Computed values

Q: What does rev-vdW-DF2 give for SnO (Pmn21)?
A: The computed smallest direct gap is 2.069 eV.
In experiments on SnO (P4/nmm), the smallest direct gap is 2.27 eV.

Task: estimate the r2SCAN meta-GGA result for stishovite (SiO2) (P42/mnm) (remark: doubtful).
Answer: hole mass (harmonic mean over directions) 1.246 m_e